crystal  symmetry  case  theory  remark  solution energy (Ta-rich, Nb from bulk Nb) [eV]  solution energy (Si-rich, Nb from bulk Nb) [eV]
tantalum disilicide (TaSi2)  P6_222, hexagonal  niobium replacing silicon (NbSi), rich limits set by the pure elements or spontaneous vacancies, ignoring other compounds  optB86b-vdW on r2SCAN geometries  not checked against measurements  1.28  1.96